First-principles data

1. Co$_{3}$MoNb$_{3}$ in P6mm: PET-OMat-S (machine-learned potential) transverse elastic wave velocity in the polycrystal 3.295 km/s, θ$_{D}$^el 449.5 K
2. GaZr$_{2}$Hf$_{4}$Sb$_{2}$ in Amm2: PET-MAD-S 1.6 (machine-learned potential) transverse elastic wave velocity in the polycrystal 2.211 km/s, θ$_{D}$^el 264.5 K